Simulation summary

Gd-doped wurtzite AlN with Gd on 33.3% of cation sites, (0001) film, ε<sub>xx</sub> = ε<sub>yy</sub> = -2%, single SQS cell (Al<sub>32</sub>Gd<sub>16</sub>N<sub>48</sub>), lowest unconstrained switching pathway found, 48 f.u. switched | r2SCAN+rVV10 (remark: 4f levels left out) | volume per cation site (at the transition state): 25.48 Å³ | c/a ratio (at the transition state): 1.663 | calculated band gap (at the transition state): 3.0 eV
single titanium atom substituted into the rhodium lattice 4.0 Å beneath the (110) face | RPBE on rescaled rev-vdW-DF2 geometries (remark: the same calculation in rev-vdW-DF2 missed its lab check on pure metals) | substitution energy (Ti taken from solid Ti, Rh returned to solid Rh): -2.51 eV | segregation energy (from the like site 5.2 Å deep, negative if this site is favored): -0.09 eV
CH<sub>2</sub>OH surface species on a TaSi<sub>2</sub>(10-12) slab with silicon termination | rev-vdW-DF2 | net Bader charge on the adsorbate: -0.70 e | work function change on adsorption (one adsorbate per 1.53 nm²): -0.30 eV | highest harmonic wavenumber of the adsorbate: 3404 cm-1
an isolated pair of neutral Lu and Os atoms, lowest electronic state found, spin-unrestricted | scalar-relativistic r2SCAN | net number of unpaired spins (1.2 Å apart): 1 | net number of unpaired spins (1.3 Å apart): 1 | net number of unpaired spins (1.4 Å apart): 1 | net number of unpaired spins (1.5 Å apart): 1 | net number of unpaired spins (1.6 Å apart): 1 | net number of unpaired spins (1.8 Å apart): 1
m-hafnium(IV) oxide, magnesium at the hafnium position, spin magnetic moments of 0 and 1 μB in charge states 0 and -1, respectively | DD-r2SCAN (remark: one charge is never the lowest (negative U); from an extrapolated curve; such values missed their lab check) | relaxation energy (charge 0, from the geometry of charge -1): 2.82 eV
interface between fcc Cu(111) and hcp Ru(0001) with 2.7 interfacial oxygen atoms per nm², from bottom to top, interface supercell of 13:12 surface cells, strain no more than 1.4%, close-packed rows 16° off those of the crystal before | r²SCAN (remark: an idealized interface; a lower structure may exist) | mean Bader charge of the interlayer's O atoms: -1.00 e | shortest O-Cu distance: 1.94 Å | shortest O-Ru distance: 1.97 Å
amorphous In-Ga-Zn oxide (In:Ga:Zn = 1:3:2), In atom (bonded to 5 O; 3.65 Å from the defect) at interstitial H (charge +1; as a hydroxyl; nearest metals Zn at 2.2 Å, Zn at 2.4 Å, Ga at 2.4 Å, Zn at 2.5 Å and Zn at 2.5 Å) | r²SCAN (remark: not checked against measurements; a learned potential made the glass; without the cell's charged background, about 0.2 eV higher per unit of positive charge; with the core hole its sign may differ) | initial-state In 1s binding-energy shift (relative to its element's mean in the defect-free film): 0.04 eV | initial-state In 1s binding-energy shift (relative to the same atom without the defect): -0.15 eV
4H-SiC(0001) surface with one OH on every topmost Si atom, after substitution of F for 6.1 OH per nm², simulation cell with a 0.98 nm² cross-section parallel to the surface | HSE06//r2SCAN+rVV10 (remark: on the hexagonally stacked one of this polytype's two terraces; r2SCAN+rVV10 missed its lab check on level shifts; the starting surface has a lower form) | shift of the vacuum level from the unmodified surface (against the potential deep in the slab): 0.91 eV